Within transition-state theory on rev-vdW-DF2//r2SCAN+rVV10, the reaction aniline → NHPh* + H* (by N-H scission, opening one of the surface's Si-N bonds) on β-Si3N4(0001) covered with Cl (6.0 nm⁻²) and NH (6.0 nm⁻²) (supercell area 1.50 nm², p_gas = 10 Pa) (remark: this method missed its lab check on sticking probabilities; a higher saddle may lie on the way; the product can fall back, so it assumes a further step that takes 1 s; with estimated vibrations) is found to have a log10(net TOF / s⁻¹) at 150 °C, without competing reactions of -30.3, a log10(net TOF / s⁻¹) at 250 °C, without competing reactions of -25.1, a log10(net TOF / s⁻¹) at 350 °C, without competing reactions of -23.2 and a log10(net TOF / s⁻¹) at 450 °C, without competing reactions of -22.1.
The reaction HfCl4 → HfCl3* + Cl* on (2×2) oxygen-covered Ru(0001) surface (¼ ML in threefold hcp sites) (supercell area 1.01 nm², p_gas = 10 Pa) was studied in transition-state theory on rev-vdW-DF2//r2SCAN+rVV10 (remark: this method missed its lab check on sticking probabilities; the product can fall back, so it assumes a further step that takes 1 s), where its log10(net TOF / s⁻¹) at 150 °C, without competing reactions equals 0.0, its log10(net TOF / s⁻¹) at 250 °C, without competing reactions equals 0.0, its log10(net TOF / s⁻¹) at 350 °C, without competing reactions equals 0.0 and its log10(net TOF / s⁻¹) at 450 °C, without competing reactions equals 0.0.